Calculated properties

Crystal  Space group  Case  Functional  Remark  Result
a-HfO2 on a-InGaZn4O7  -  O atom (bonded to 1 Zn at 1.99 Å and 3 In at 2.13 to 2.40 Å; 4.7 Å from the defect's centre; 4.4 Å into the amorphous InGaZn4O7 from the interface) at an O vacancy with added NH (charge 0; 1.2 Å into the amorphous InGaZn4O7 from the interface) in a stack  PBEsol ΔSCF on HSE06 geometries  atoms' shifts narrowly missed their lab check; one small model of the interface  ΔE_B(O 1s) referenced to the average line position inside the a-InGaZn4O7 layer without the defect -0.11 eV; ΔE_init(O 1s) relative to the mean binding energy inside defect-free a-InGaZn4O7 -0.02 eV; final-state shift ΔE_FS(O 1s) vs. the mean line inside a-InGaZn4O7 without the defect -0.09 eV
bare W(110) surface  -  surface W atom (bonded to H and 10 W, and to C and Pt of the adsorbate; 0.1 Å above the adsorbate-free surface's top heavy atom) beside intact adsorbed Pt(MeCp)Me3, 0.88 nm⁻² coverage  PBEsol ΔSCF on r2SCAN+rVV10 geometries  its lab check passed, but had no case like this; partly dissociated, with a bond stretched by over 18%; at best metastable, as a reacted form is lower  W 4f7/2 BE (vs. E_F, one-point calibration to experiment) 31.42 eV; W 4f7/2 relative binding energy (substrate line set to zero) 0.02 eV
Si3N4/GaN (polar faces)  -  Si atom (bonded to 3 N at 1.75 to 1.83 Å and 1 Si at 2.57 Å; 1.3 Å from the defect's centre; 3.3 Å into the amorphous Si3N4 from the interface at the N face (000-1) of GaN) at an N vacancy (charge +1; 4.0 Å into the amorphous Si3N4 from the interface at the N face (000-1) of GaN) in a stack  PBEsol ΔSCF on HSE06 geometries  atoms' shifts narrowly missed their lab check; one small model of the interface; the frozen core made Si's shifts 12% too large in test molecules  E_B(Si 2p, with defect) − E_B(Si 2p, same atom without defect) 0.53 eV; Si 2p chemical shift due to initial-state effects, relative to the same atom in the defect-free system 1.02 eV; screening part of the defect-induced Si 2p core-level shift (same atom, with vs. without the defect) -0.49 eV
bare wurtzite ZnO(10-10)  -  ordered monolayer of the amine C12H27N (R-NH2 → RNH2*, R = dodecyl), 4.47 molecules per nm², 3 per cell  optB88-vdW on rev-vdW-DF2 geometries  this kind of calculation missed its lab check; such changes were mostly too negative  change in work function after coating, taken as the vacuum-level step with band bending neglected -2.63 eV
bixbyite indium oxide  Ia-3, no. 206  N–vacancy defect pair (N_{O}–Va_{In}), charge +1, spin 1/2, on the In site with 6 O at a mean 2.19 Å, about C1 symmetry, nucleus: O with 1 N at 1.36 Å and 2 In at 2.30 to 2.33 Å, 1.36 Å from the atom with the most spin, mean of 2 alike  PBEsol on HSE06 geometries  this charge is never the stable one  isotropic ¹⁷O hyperfine constant A_iso -4.93 MHz; anisotropic ¹⁷O hyperfine coupling constant b (A∥ = a + 2b) -19.7 MHz; nuclear quadrupole coupling constant of ¹⁷O -10.2 MHz; spin-up minus spin-down electron count in the atom's Voronoi cell 0.116 electrons
diffusion of the pair of substitutional Cu and a vacancy on Ni sites in bulk MnP-type NiSi  -  -  RPBE  not checked against measurements  migration energy (E_m) 2.30 eV
reaction ZrCl4* + AlH3* → AlH3Cl* + ZrCl3* on Al-terminated D023-ZrAl3(110)  -  -  rev-vdW-DF2  this method missed its lab check  transition-state energy relative to the separately adsorbed reactants 1.21 eV
parallel-stacked bilayer GaS halfway between the AbbA BccB and AbbA CaaC stackings  -  layers pressed together at 1 GPa, registry given from bottom to top, anions as capital letters  HSE06-D3(BJ) on r2SCAN+rVV10 geometries  not checked against measurements; sensitive to the layer spacing, which this method didn't relax  E − E(AbbA BccB), or H − H(AbbA BccB) 25.12 meV per unit cell
Ru  P63/mmc  Si-H pair (Si on Ru's site and interstitial H), 96-site supercell  r2SCAN  -  pair separation r(Si–H) for the most stable structure identified 3.30 Å
hydroxylated α-Al2O3 substrate, (0001) face, bridging OH site density 15.3 nm⁻²  -  reaction O-H* + O-AlCl2* → (O)2AlCl* + HCl (later ligand exchange; following O-H* + AlCl3 → O-AlCl2* + HCl; the grafted Al is bonded to one O and two OH of the surface), 1.37 nm² surface cell  transition-state theory on ωB97M-V//r2SCAN+rVV10  r2SCAN+rVV10 missed its lab check on barriers; the products lie above the transition state  log10 k (k in s⁻¹) at 100 °C 5.6; log10 k (k in s⁻¹) at 200 °C 7.0; log10 k (k in s⁻¹) at 300 °C 8.0; log10 k (k in s⁻¹) at 400 °C 8.7
hydroxylated monoclinic ZrO2(-111), with 4.5 bridging OH per nm²  -  N atom (bonded to 3 Si, and to Zr of the surface) of intact adsorbed trisilylamine, coverage 0.75 per nm²  r2SCAN ΔSCF on r2SCAN+rVV10 geometries  not checked against measurements  shift in N 1s core ionisation energy relative to nitrogen attached to 3 Si in SiH3(NSi2H6) gas -1.82 eV; initial-state component of the N 1s binding energy shift with respect to N coordinated by 3 Si atoms in gaseous SiH3(NSi2H6) -0.27 eV; N 1s core-level shift minus its initial-state part, relative to N bonded to 3 Si in gas-phase SiH3(NSi2H6) -1.55 eV
HfF4(-111) facet  -  reaction Hf(CH3)* + 3 F* → Hf vacancy + HfF3(CH3)(g) at a top Hf atom (originally bonded to 6 F), 1.78 nm² surface cell  ωB97M-V//r2SCAN+rVV10  not checked against measurements  etch product desorption energy 2.83 eV
amorphous oxide of In and Zn in the atomic ratio 5:1  -  In atom (bonded to 5 O; 3.33 Å from the defect) at an O vacancy holding two H (charge +2; as one H on metal and a hydroxyl; the missing O was bonded to 3 In; nearest metals In at 1.9 Å, In at 2.2 Å, In at 2.7 Å, In at 3.1 Å and In at 3.3 Å)  HSE06 on r2SCAN geometries  such values missed their lab check, which had only other elements; a learned potential made the glass  quadrupole coupling constant C_Q of ¹¹⁵In -151 MHz
amorphous oxide of In and Zn in the atomic ratio 1:5  -  O atom (bonded to 4 Zn; 2.86 Å from the defect) at an O vacancy holding one H (charge -1; as H on metal; the missing O was bonded to 2 In and 2 Zn; nearest metals Zn at 1.8 Å, In at 2.3 Å, In at 2.4 Å, Zn at 2.7 Å and Zn at 3.6 Å)  r2SCAN  such values missed their lab check; a learned potential made the glass; it may ionize in a larger cell; metals trap two of the electrons, and in HSE06 such forms are almost never as stable as charge +1  C_Q(¹⁷O) 1.63 MHz; asymmetry parameter η of the electric field gradient tensor 0.58
C on Si's site near the interface of nitrided SiO2 on the polar faces of 4H-SiC  -  3.2 Å into the 4H-SiC from interface 1, the Si face, (0001), of 4H-SiC against nitrided SiO2, at a site bonded to 4 C  r2SCAN  one site in one model; the same calculation in HSE06 missed its lab check  ε(+1/0) − E_VBM, 4H-SiC 0.33 eV; ε(0/-1) − E_VBM, 4H-SiC 2.13 eV
otherwise H-covered Si(001)-2×1  -  reaction Ga(CH3)2* + H* → GaCH3* + CH4(g) (elimination from an adsorbed fragment; the group's CH3 leaves with the other site's H) at the two atoms of one dimer (Ge-Ga(CH3)2 and Ge-H), 2.36 nm² cell  HSE06-D3(BJ)//r2SCAN+rVV10 with a ωB97M-V cluster correction  not checked against measurements  energy of the separated products relative to the initial state 0.86 eV; reaction energy to the bound products, pre-desorption 0.67 eV; ΔE_des (gaseous product) 0.19 eV